Calculated properties

[r2SCAN+rVV10] bare C54-TiSi2(001) slab, acetylacetone (enol) adsorbed, 1.57 nm² periodic slab model (remark: the slab has a lower form): shortest distance from the molecule's O to the surface's Ti = 1.90 angstrom, shortest distance from the molecule's C to the surface's Si = 2.05 angstrom, percentage elongation of the most stretched C-O bond of the adsorbate = 14 %, q_Bader of the adsorbed molecule = -1.27 e
[r2SCAN+rVV10] bare TiN(100), pivalic acid adsorbed, 1.16 nm² cell: shortest distance from the molecule's O to the surface's Ti = 2.18 angstrom, shortest distance from the molecule's H to the surface's N = 1.53 angstrom, percentage elongation of the most stretched O-H bond of the adsorbate = 11 %, q_Bader of the adsorbed molecule = -0.13 e
[r2SCAN+rVV10] amorphous TiO2 with 4.1 OH/nm², acetylacetone (enol) adsorbed, 1.46 nm² periodic slab model (remark: one patch of a glass that a learned potential made): shortest distance from the molecule's O to the surface's Ti = 2.09 angstrom, shortest distance from the molecule's H to the surface's O = 1.40 angstrom, percentage elongation of the most stretched O-H bond of the adsorbate = 3 %, q_Bader of the adsorbed molecule = 0.04 e